{"compound": "SrZnC2O6", "space_group": "R-3", "method": "GGA-PBEsol", "compression modulus [GPa]": 93}
{"compound": "tetragonal Mg3TaIr4", "space_group": "P4/mmm", "method": "HSE", "theoretical band gap E_g [eV]": 0.00}